Calculated properties

According to r²SCAN, monoclinic Ag₅LiF₆ (C2/m) has a nearest neighbours (Li–F) of 2.04 Å and a nearest neighbours (Ag–F) of 2.42 Å.

At the r²SCAN level, tetragonal Rh₄CaAs₃ (P4/mmm) shows an elastic constant (C11) of 229 GPa, an elastic constant (C12) of 107 GPa, an elastic constant (C13) of 93.7 GPa, an elastic constant (C33) of 166 GPa, an elastic constant (C44) of 54.1 GPa and an elastic constant (C66) of 93.1 GPa.

At the r²SCAN level, monoclinic AgMg₁₁Y (C2/m) shows a reflectance (450 nm) of 78 %, a reflectance (550 nm) of 76 %, a reflectance (633 nm) of 74 % and a reflectance (650 nm) of 73 %.

At the r2SCAN+rVV10 level, AgGe4Te5 (I4/mmm) shows an interband ε2 (0.5 eV) of 49, an interband ε2 (0.75 eV) of 40, an interband ε2 (1 eV) of 49, an interband ε2 (1.25 eV) of 75, an interband ε2 (1.5 eV) of 75 and an interband ε2 (2 eV) of 39.

At the r²SCAN level, orthorhombic Mo₃WTa₄ (Pmmm) shows a reflectance (450 nm) of 49 %, a reflectance (550 nm) of 49 %, a reflectance (633 nm) of 54 % and a reflectance (650 nm) of 55 %.

At the r2SCAN+U level, A-site-ordered perovskite Cr₄Cu₃LaO₁₂ shows a nearest neighbours (Cu–O) of 1.89 Å, a nearest neighbours (Cr–O) of 1.96 Å and a nearest neighbours (La–O) of 2.60 Å.

According to r2SCAN+U, Co3B7O13Cl (R3c) has a mean Bader basin volume (Co) of 10.8 Å³, a mean Bader basin volume (B) of 1.2 Å³, a mean Bader basin volume (O) of 11.8 Å³ and a mean Bader basin volume (Cl) of 27.0 Å³.

At the r²SCAN level, monoclinic AmFr₂O₂F₄ (C2/m) shows a calculated least direct gap of 1.80 eV and a calculated band gap with spin-orbit coupling of 1.61 eV.

At the r2SCAN+U level, CaBiFe2O6 (I4mm) shows a plasma frequency of 1.89 eV, a rms Fermi velocity of 4.83 ×10⁵ m/s, a resistivity times mean free path of 70.8 ×10⁻¹⁶ Ω m², a lowest plasma frequency of 0.57 eV, a highest plasma frequency of 3.18 eV and a resistivity times mean free path along best axis of 25.8 ×10⁻¹⁶ Ω m².

According to r²SCAN, hexagonal AlInPd₂Ti₂ (P-6m2) has a plasma frequency of 2.38 eV, a rms Fermi velocity of 2.32 ×10⁵ m/s, a resistivity times mean free path of 22.5 ×10⁻¹⁶ Ω m², a lowest plasma frequency of 2.21 eV, a highest plasma frequency of 2.71 eV and a resistivity times mean free path along best axis of 17.4 ×10⁻¹⁶ Ω m².

According to r²SCAN, Zr5SiSb2 (I4/mcm) has an elastic constant (C11) of 233 GPa, an elastic constant (C12) of 93.5 GPa, an elastic constant (C13) of 65.0 GPa, an elastic constant (C33) of 201 GPa, an elastic constant (C44) of 49.0 GPa and an elastic constant (C66) of 86.2 GPa.

According to r²SCAN, Ba2NiZn3Ge4 (P-4m2) has a field gradient Vzz (Ba) of -2.27 ×10²¹ V/m², a field gradient's asymmetry (Ba) of 0.19, a quadrupole coupling size (Ba) of 13.0 MHz, a highest NQR line (Ba) of 6.53 MHz and a field gradient Vzz (Ni) of -0.03 ×10²¹ V/m².

According to HSE, Co2Mn3Cr(PO4)6 (P1) has a calculated band gap of 2.07 eV.

At the r²SCAN level, cubic Au₆SiBi₂ (Fm-3m) shows a calculated band gap of 0.00 eV.

According to r²SCAN, tetragonal Zn₂GeSiAs₄ (I-4) has a formation energy of -0.25 eV/atom.

According to r²SCAN, tetragonal GaZnCu₄TiSc (P4/mmm) (remark: metallic, and in good metals electrons carry most of the heat) has a bulk over shear modulus of 2.52, a longitudinal sound speed of 5.24 km/s, a transverse sound speed of 2.67 km/s, a mean sound speed of 2.99 km/s, a Debye temperature of 371 K and a minimum lattice thermal conductivity of 1.0 W/(m K).